At the hybrid DFT (HSE06) level, Re_Y in tetragonal Y2BiO2 in I4/mmm (1 in 10) (remark: doubtful: it includes the strain energy of another functional's geometry) shows an energy of substitution of 8.84 eV.
According to DFT-PBEsol, tetragonal Pd4Ag5 in I4/mmm has a volume per atom of 15.6 Å³ per atom.
At the hybrid DFT (HSE06) level, monoclinic Ga6P5Sb in Cm shows a calculated maximum gap around the Fermi energy of 1.143 eV and a calculated highest occupied to lowest unoccupied eigenvalue gap of 1.143 eV.
At the DFT-PBEsol level, the (110) surface plane of cubic TiVFeCo in F-43m (4.1 Å film) shows a net spin moment of 0.00 μB per atom.